[DFT (PBEsol)] 4H-SiC, interstitial Cl diffusion, path: the lowest for long-range travel within one plane, charge +1 (remark: not checked against measurements): minimum eigenvalue of ΔPij = Pij(saddle) − ⟨Pij(ground state)⟩, averaged over orientations, P being the elastic dipole tensor (positive for expansion) = -18.3 eV, intermediate principal component of the activation elastic dipole, saddle point minus orientation-averaged ground state (positive if it expands the crystal) = 4.0 eV, largest principal value of the saddle-point elastic dipole tensor relative to the orientationally averaged ground-state dipole tensor (positive for lattice expansion) = 23.4 eV
[r2SCAN meta-GGA] m-ZrO2, diffusion of Zr-site Sn via Zr vacancies, path: the lowest for long-range travel along one line, charge -4 (remark: a rival form or path lies close; not checked against measurements): minimum eigenvalue of ΔPij = Pij(saddle) − ⟨Pij(ground state)⟩, averaged over orientations, P being the elastic dipole tensor (positive for expansion) = -12.4 eV, intermediate principal component of the activation elastic dipole, saddle point minus orientation-averaged ground state (positive if it expands the crystal) = 1.8 eV, largest principal value of the saddle-point elastic dipole tensor relative to the orientationally averaged ground-state dipole tensor (positive for lattice expansion) = 6.5 eV
[r2SCAN meta-GGA] W (Im-3m), B migration by the interstitial mechanism, path: the lowest for long-range travel (remark: the same calculation in PBEsol missed its lab check): minimum eigenvalue of ΔPij = Pij(saddle) − ⟨Pij(ground state)⟩, averaged over orientations, P being the elastic dipole tensor (positive for expansion) = -12.1 eV, intermediate principal component of the activation elastic dipole, saddle point minus orientation-averaged ground state (positive if it expands the crystal) = 8.8 eV, largest principal value of the saddle-point elastic dipole tensor relative to the orientationally averaged ground-state dipole tensor (positive for lattice expansion) = 8.8 eV
[DFT (PBEsol)] orthorhombic HfO2 (Pca21, #29), interstitial N diffusion, path: the lowest for long-range travel along one line, charge -3 (remark: depends on the cell's size; a rival form or path lies close; not checked against measurements): minimum eigenvalue of ΔPij = Pij(saddle) − ⟨Pij(ground state)⟩, averaged over orientations, P being the elastic dipole tensor (positive for expansion) = -7.5 eV, intermediate principal component of the activation elastic dipole, saddle point minus orientation-averaged ground state (positive if it expands the crystal) = -6.9 eV, largest principal value of the saddle-point elastic dipole tensor relative to the orientationally averaged ground-state dipole tensor (positive for lattice expansion) = 6.3 eV
[r2SCAN meta-GGA] wurtzite ZnO (P63mc, #186), diffusion of Zn-site Cu via Zn vacancies, path: the lowest for long-range travel within one plane, charge -2 (remark: a rival form or path lies close; the supercell may bias an open shell's anisotropy; not checked against measurements): minimum eigenvalue of ΔPij = Pij(saddle) − ⟨Pij(ground state)⟩, averaged over orientations, P being the elastic dipole tensor (positive for expansion) = -11.1 eV, intermediate principal component of the activation elastic dipole, saddle point minus orientation-averaged ground state (positive if it expands the crystal) = -4.4 eV, largest principal value of the saddle-point elastic dipole tensor relative to the orientationally averaged ground-state dipole tensor (positive for lattice expansion) = -0.7 eV
[HSE06 hybrid DFT] β-Si3N4 (P63/m), Pt migration by the interstitial mechanism, path: the lowest for long-range travel along one line, charge 0 (remark: not checked against measurements): minimum eigenvalue of ΔPij = Pij(saddle) − ⟨Pij(ground state)⟩, averaged over orientations, P being the elastic dipole tensor (positive for expansion) = -6.5 eV, intermediate principal component of the activation elastic dipole, saddle point minus orientation-averaged ground state (positive if it expands the crystal) = -0.9 eV, largest principal value of the saddle-point elastic dipole tensor relative to the orientationally averaged ground-state dipole tensor (positive for lattice expansion) = 6.7 eV
[r2SCAN meta-GGA] zinc blende AlAs (F-43m, #216), interstitial O diffusion, path: the lowest for long-range travel, charge 0 (remark: a rival form or path lies close; not checked against measurements): minimum eigenvalue of ΔPij = Pij(saddle) − ⟨Pij(ground state)⟩, averaged over orientations, P being the elastic dipole tensor (positive for expansion) = -6.7 eV, intermediate principal component of the activation elastic dipole, saddle point minus orientation-averaged ground state (positive if it expands the crystal) = -2.2 eV, largest principal value of the saddle-point elastic dipole tensor relative to the orientationally averaged ground-state dipole tensor (positive for lattice expansion) = -0.7 eV
[HSE06 hybrid DFT] cubic MgO (Fm-3m, #225), interstitial H diffusion, path: the lowest for long-range travel, charge +1 (remark: a rival form or path lies close; not checked against measurements): minimum eigenvalue of ΔPij = Pij(saddle) − ⟨Pij(ground state)⟩, averaged over orientations, P being the elastic dipole tensor (positive for expansion) = -6.4 eV, intermediate principal component of the activation elastic dipole, saddle point minus orientation-averaged ground state (positive if it expands the crystal) = -2.4 eV, largest principal value of the saddle-point elastic dipole tensor relative to the orientationally averaged ground-state dipole tensor (positive for lattice expansion) = 7.4 eV
[DFT (PBEsol)] α-Al2O3 (R-3c, #167), interstitial F diffusion, path: the lowest for long-range travel, charge -1 (remark: not checked against measurements): minimum eigenvalue of ΔPij = Pij(saddle) − ⟨Pij(ground state)⟩, averaged over orientations, P being the elastic dipole tensor (positive for expansion) = -3.6 eV, intermediate principal component of the activation elastic dipole, saddle point minus orientation-averaged ground state (positive if it expands the crystal) = 3.1 eV, largest principal value of the saddle-point elastic dipole tensor relative to the orientationally averaged ground-state dipole tensor (positive for lattice expansion) = 14.5 eV
[DFT (PBEsol)] face-centered cubic Ir, vacancy-mediated Ir self-diffusion, path: a nearest-neighbour hop (remark: this method missed its lab check): minimum eigenvalue of ΔPij = Pij(saddle) − ⟨Pij(ground state)⟩, averaged over orientations, P being the elastic dipole tensor (positive for expansion) = -1.9 eV, intermediate principal component of the activation elastic dipole, saddle point minus orientation-averaged ground state (positive if it expands the crystal) = 5.3 eV, largest principal value of the saddle-point elastic dipole tensor relative to the orientationally averaged ground-state dipole tensor (positive for lattice expansion) = 20.4 eV
[DFT (PBEsol)] wurtzite GaN, diffusion of Ga-site Al via Ga vacancies, path: the lowest for long-range travel within one plane, charge -3 (remark: a rival form or path lies close; not checked against measurements): minimum eigenvalue of ΔPij = Pij(saddle) − ⟨Pij(ground state)⟩, averaged over orientations, P being the elastic dipole tensor (positive for expansion) = -12.0 eV, intermediate principal component of the activation elastic dipole, saddle point minus orientation-averaged ground state (positive if it expands the crystal) = -4.4 eV, largest principal value of the saddle-point elastic dipole tensor relative to the orientationally averaged ground-state dipole tensor (positive for lattice expansion) = 4.1 eV
[DFT (PBEsol)] 2H-AlN, interstitial O diffusion, path: the lowest for long-range travel within one plane, charge -2 (remark: not checked against measurements): minimum eigenvalue of ΔPij = Pij(saddle) − ⟨Pij(ground state)⟩, averaged over orientations, P being the elastic dipole tensor (positive for expansion) = -1.4 eV, intermediate principal component of the activation elastic dipole, saddle point minus orientation-averaged ground state (positive if it expands the crystal) = 3.1 eV, largest principal value of the saddle-point elastic dipole tensor relative to the orientationally averaged ground-state dipole tensor (positive for lattice expansion) = 8.7 eV
[r2SCAN meta-GGA] cubic In2O3, interstitial He diffusion, path: the lowest for long-range travel, charge 0 (remark: not checked against measurements): minimum eigenvalue of ΔPij = Pij(saddle) − ⟨Pij(ground state)⟩, averaged over orientations, P being the elastic dipole tensor (positive for expansion) = -0.6 eV, intermediate principal component of the activation elastic dipole, saddle point minus orientation-averaged ground state (positive if it expands the crystal) = 3.6 eV, largest principal value of the saddle-point elastic dipole tensor relative to the orientationally averaged ground-state dipole tensor (positive for lattice expansion) = 4.9 eV
[HSE06 hybrid DFT] cubic diamond (C), diffusion of C-site Si via C vacancies, path: the lowest for long-range travel, charge -2 (remark: the same calculation in r2SCAN missed its lab check): minimum eigenvalue of ΔPij = Pij(saddle) − ⟨Pij(ground state)⟩, averaged over orientations, P being the elastic dipole tensor (positive for expansion) = -27.6 eV, intermediate principal component of the activation elastic dipole, saddle point minus orientation-averaged ground state (positive if it expands the crystal) = 20.9 eV, largest principal value of the saddle-point elastic dipole tensor relative to the orientationally averaged ground-state dipole tensor (positive for lattice expansion) = 34.5 eV
[DFT (PBEsol)] zinc-blende GaP (F-43m), Li migration by the interstitial mechanism, path: the lowest for long-range travel, charge +1 (remark: not checked against measurements): minimum eigenvalue of ΔPij = Pij(saddle) − ⟨Pij(ground state)⟩, averaged over orientations, P being the elastic dipole tensor (positive for expansion) = -0.9 eV, intermediate principal component of the activation elastic dipole, saddle point minus orientation-averaged ground state (positive if it expands the crystal) = 2.1 eV, largest principal value of the saddle-point elastic dipole tensor relative to the orientationally averaged ground-state dipole tensor (positive for lattice expansion) = 2.1 eV
[r2SCAN meta-GGA] HfSiO4 (I41/amd), W migration by the interstitial mechanism, path: the lowest for long-range travel along one line, charge +2 (remark: the supercell may bias an open shell's anisotropy; not checked against measurements): minimum eigenvalue of ΔPij = Pij(saddle) − ⟨Pij(ground state)⟩, averaged over orientations, P being the elastic dipole tensor (positive for expansion) = -3.2 eV, intermediate principal component of the activation elastic dipole, saddle point minus orientation-averaged ground state (positive if it expands the crystal) = 4.1 eV, largest principal value of the saddle-point elastic dipole tensor relative to the orientationally averaged ground-state dipole tensor (positive for lattice expansion) = 11.3 eV